First-principles data

formula  space group  functional  result
Ba3BiSnO4  P4/nmm  r2SCAN meta-GGA  crystallographic density D_x 6.84 g/cm³; decomposition energy (negative if stable) 67 meV/atom; atomisation energy per atom 4.78 eV atom⁻¹; electronic DOS g(E_F) 0.13 per eV per atom
Sc3ZrN  C2/m  r2SCAN meta-GGA  crystallographic density D_x 4.18 g/cm³; decomposition energy (negative if stable) 30 meV/atom; atomisation energy per atom 5.37 eV atom⁻¹; electronic DOS g(E_F) 0.60 per eV per atom
LuPd2  P6422  r2SCAN meta-GGA  crystallographic density D_x 12.03 g/cm³; atomisation energy per atom 5.07 eV atom⁻¹; electronic DOS g(E_F) 0.332 per eV per atom
LiCd2AuS4  Cmmm  r2SCAN meta-GGA  crystallographic density D_x 5.81 g/cm³; decomposition energy (negative if stable) 115 meV/atom; atomisation energy per atom 2.97 eV atom⁻¹
NaAgF2  P3m1  r2SCAN meta-GGA  crystallographic density D_x 4.99 g/cm³; decomposition energy (negative if stable) 34 meV/atom; atomisation energy per atom 3.45 eV atom⁻¹
Zn3Be2O5  P21  r2SCAN meta-GGA  crystallographic density D_x 5.14 g/cm³; decomposition energy (negative if stable) 28 meV/atom; atomisation energy per atom 4.77 eV atom⁻¹
Co2GaB  Amm2  r2SCAN meta-GGA  crystallographic density D_x 8.31 g/cm³; decomposition energy (negative if stable) 111 meV/atom; atomisation energy per atom 4.75 eV atom⁻¹; electronic DOS g(E_F) 0.43 per eV per atom
Ca3RuInP4  Cm  r2SCAN meta-GGA  crystallographic density D_x 3.90 g/cm³; decomposition energy (negative if stable) 31 meV/atom; atomisation energy per atom 4.21 eV atom⁻¹; electronic DOS g(E_F) 0.16 per eV per atom
Cu2NiO3  P-1  r2SCAN+U+rVV10  crystallographic density D_x 6.70 g/cm³; decomposition energy (negative if stable) 25 meV/atom
Co2In2Si3  P4/nmm  r2SCAN meta-GGA  crystallographic density D_x 6.39 g/cm³; decomposition energy (negative if stable) 82 meV/atom; atomisation energy per atom 4.26 eV atom⁻¹; electronic DOS g(E_F) 0.30 per eV per atom
SrGaS3  C2  r2SCAN meta-GGA  crystallographic density D_x 3.50 g/cm³; decomposition energy (negative if stable) 41 meV/atom; atomisation energy per atom 4.12 eV atom⁻¹
BaIrTe3  Pnma  r2SCAN meta-GGA  crystallographic density D_x 7.71 g/cm³
FeSnAs  P-3m1  r2SCAN+rVV10  crystallographic density D_x 7.03 g/cm³; decomposition energy (negative if stable) 36 meV/atom; atomisation energy per atom 3.87 eV atom⁻¹; electronic DOS g(E_F) 0.44 per eV per atom
Ti3NbGe2  Pmm2  r2SCAN meta-GGA  crystallographic density D_x 6.46 g/cm³; decomposition energy (negative if stable) -4 meV/atom; electronic DOS g(E_F) 0.32 per eV per atom
MgV2Se4  C2/m  r2SCAN+rVV10  crystallographic density D_x 5.12 g/cm³; decomposition energy (negative if stable) 46 meV/atom; atomisation energy per atom 4.31 eV atom⁻¹
AgAu(OH)2  Pnnm  r2SCAN+rVV10  crystallographic density D_x 8.55 g/cm³; decomposition energy (negative if stable) 102 meV/atom; atomisation energy per atom 3.42 eV atom⁻¹
AuNbN2  R-3m  r2SCAN meta-GGA  crystallographic density D_x 9.87 g/cm³; decomposition energy (negative if stable) 242 meV/atom; atomisation energy per atom 5.33 eV atom⁻¹
Fe3IrCd  P4/nmm  r2SCAN meta-GGA  crystallographic density D_x 11.15 g/cm³; decomposition energy (negative if stable) 92 meV/atom; atomisation energy per atom 4.48 eV atom⁻¹; electronic DOS g(E_F) 0.50 per eV per atom
Ca2ZrO3  P63/mmc  r2SCAN meta-GGA  crystallographic density D_x 4.71 g/cm³; decomposition energy (negative if stable) 80 meV/atom; atomisation energy per atom 6.10 eV atom⁻¹
Cu8Mg3O16  P-4  r2SCAN meta-GGA  crystallographic density D_x 5.06 g/cm³; decomposition energy (negative if stable) 143 meV/atom; atomisation energy per atom 4.01 eV atom⁻¹; electronic DOS g(E_F) 0.44 per eV per atom
WSe3  P212121  r2SCAN+rVV10  crystallographic density D_x 7.33 g/cm³; decomposition energy (negative if stable) 24 meV/atom; atomisation energy per atom 4.56 eV atom⁻¹
B2 RhIn  -  r2SCAN meta-GGA  crystallographic density D_x 10.97 g/cm³; decomposition energy (negative if stable) -45 meV/atom; electronic DOS g(E_F) 0.65 per eV per atom
AuF2  Immm  r2SCAN meta-GGA  crystallographic density D_x 7.99 g/cm³; decomposition energy (negative if stable) 103 meV/atom; atomisation energy per atom 2.66 eV atom⁻¹
ScFe  I4/mcm  DFT (PBEsol)  crystallographic density D_x 5.28 g/cm³; decomposition energy (negative if stable) 183 meV/atom; electronic DOS g(E_F) 0.89 per eV per atom